Calculated properties

Al2O3 (space group C2/c) | r²SCAN | bulk modulus 216 GPa [observed: Al2O3 (corundum, R-3c): bulk modulus = 254 GPa (polycrystal, 298 K)]
K3Fe5(PO4)6 (space group C2/c) | r2SCAN+U | electron density of states mass 18 m_e | effective density of conduction states at 300 K 1.9e+21 per cm³ | distance to the next conduction band of its spin 0.00 eV | hole mass 4.3 m_e | hole density of states mass 6.4 m_e | effective density of valence states at 300 K 4.1e+20 per cm³
AgHf4S8 (space group F-43m) | r²SCAN | reflectance (450 nm) 39 % | reflectance (550 nm) 26 % | reflectance (633 nm) 23 % | reflectance (650 nm) 23 %
Sr3MgH8 (space group P63mc) | r²SCAN | mean Bader charge (Sr) 1.47 e | mean Bader charge (Mg) 1.69 e | mean Bader charge (H) -0.76 e
W3Mo (space group P4/mmm) | r²SCAN | states at the Fermi level per eV per atom of its element (W 5d) 0.37 | states at the Fermi level per eV per atom of its element (Mo 4d) 0.53
PtAsS (space group P213) | r²SCAN | nearest neighbours (As–S) 2.31 Å | nearest neighbours (Pt–As) 2.49 Å
MoNi6Cu (space group P4/mmm) | r²SCAN | reflectance (450 nm) 68 % | reflectance (550 nm) 69 % | reflectance (633 nm) 70 % | reflectance (650 nm) 70 %
BaSrAg2P2 (space group P-3m1) | r2SCAN+rVV10 | elastic constant (C11) 138 GPa | elastic constant (C12) 42.9 GPa | elastic constant (C13) 32.2 GPa | elastic constant (C33) 83.7 GPa | elastic constant (C44) 35.8 GPa | elastic constant (C14) 4.6 GPa
La2MgGa (space group P4/mmm) | r²SCAN | electrons per atom (filled shells, Ga 4p) 2.2 | band centre from the Fermi level (filled shells, Ga 4p) -1.27 eV
RhTi6N4 (space group Cmcm) | r²SCAN | interband ε2 (0.5 eV) 88 | interband ε2 (0.75 eV) 43 | interband ε2 (1 eV) 40 | interband ε2 (1.25 eV) 38 | interband ε2 (1.5 eV) 29 | interband ε2 (2 eV) 17
Cs2LiPuI6 (space group C2/m) | r2SCAN+rVV10 | volume 43 Å³ per atom
FeNi14Al (space group Amm2) | r²SCAN | net moment 0.7 μB per atom
SrPd2Bi3 (space group C2/m) | r2SCAN+rVV10 | interband ε2 (3 eV) 10 | interband ε2 (5 eV) 6.9
CaMgIn2 (space group P4/mmm) | r²SCAN | states at the Fermi level 0.31 per eV per atom
HfFeCo (space group Imma) | r²SCAN | colour CIELAB (L*) 81 | colour CIELAB (a*) 0.00 | colour CIELAB (b*) 2 | colour CIELAB (C*) 2
C20H24CoN14O4 (space group P-1) | HSE | calculated least direct gap 4.41 eV
CoIrPt6 (space group I4/mmm) | r²SCAN | sizes of spin moments (with spin-orbit coupling, Co) 2.32 μB | sizes of spin moments (with spin-orbit coupling, Ir) 0.40 μB
C18H17BrOTi (space group P-1) | r2SCAN+rVV10 | nearest neighbours (H–C) 1.08 Å | nearest neighbours (C–O) 1.24 Å | nearest neighbours (C–C) 1.38 Å | nearest neighbours (Ti–C) 2.05 Å | nearest neighbours (H–Br) 2.64 Å
Zr3MnRh2 (space group P4/mmm) | r²SCAN | plasma frequency 4.07 eV | rms Fermi velocity 3.98 ×10⁵ m/s | resistivity times mean free path 12.6 ×10⁻¹⁶ Ω m² | lowest plasma frequency 1.62 eV | highest plasma frequency 4.85 eV | resistivity times mean free path along best axis 9.07 ×10⁻¹⁶ Ω m²
Mg4AgGa (space group C2/m) | r²SCAN | states at the Fermi level 0.32 per eV per atom
MnAs2S4 (space group C2/m) | r2SCAN+rVV10 | mean Bader basin volume (Mn) 11.2 Å³ | mean Bader basin volume (As) 17.8 Å³ | mean Bader basin volume (S) 25.4 Å³
Ag5Ga2Al4 (space group C2/m) | r²SCAN | permittivity at 633 nm (ε1) -23 | permittivity at 633 nm (ε2) 27
Ta3MoMn2 (space group P4/mmm) | r²SCAN | colour CIELAB (L*) 81 | colour CIELAB (a*) -1 | colour CIELAB (b*) 0.00 | colour CIELAB (C*) 1
Fe2CoSn (space group F-43m) | r²SCAN | interband ε2 (0.5 eV) 16 | interband ε2 (0.75 eV) 8.7 | interband ε2 (1 eV) 9.3 | interband ε2 (1.25 eV) 18 | interband ε2 (1.5 eV) 27 | interband ε2 (2 eV) 22
Ag2PdF4 (space group I4/mmm) | r²SCAN | distance to the next valence band 0.01 eV
CsCu4Se3 (space group P4/mmm) | r²SCAN | colour CIELAB (L*) 53 | colour CIELAB (a*) -4 | colour CIELAB (b*) 0.00 | colour CIELAB (C*) 4
CuHg(SeO3)2 (space group P21/c) | r²SCAN | sizes of spin moments (with spin-orbit coupling, Cu) 0.67 μB
HfZrCTe (space group P-6m2) | r²SCAN | interband ε2 (3 eV) 9.5 | interband ε2 (5 eV) 13
Fr3Rb2AtO6 (space group C2/m) | r²SCAN | nearest neighbours (At–O) 2.02 Å | nearest neighbours (Rb–O) 2.90 Å | nearest neighbours (Fr–O) 2.98 Å
YPd3Cu2 (space group P6/mmm) | r²SCAN | field gradient Vzz (Cu) -5.11 ×10²¹ V/m² | field gradient's asymmetry (Cu) 0.00 | quadrupole coupling size (Cu) 27.2 MHz | highest NQR line (Cu) 13.6 MHz
Gd2MgGe2 (space group P4/mbm) | r²SCAN | nearest neighbours (Ge–Ge) 2.53 Å | nearest neighbours (Mg–Ge) 2.90 Å | nearest neighbours (Gd–Ge) 2.99 Å
Sc2Pd3Al9 (space group C2/c) | r²SCAN | resistivity times mean free path along worst axis 53.0 ×10⁻¹⁶ Ω m² | spin polarisation of current 42 %